Simulation summary

r2SCAN+rVV10 gives the SiGe (110)/MgTe$_2$ (110) interface a W$_{sep}$ of 1.16 J/m2, a minimum atom–atom distance between film and substrate of 2.61 Å and an interface dipole (ID) of 0.843 eV.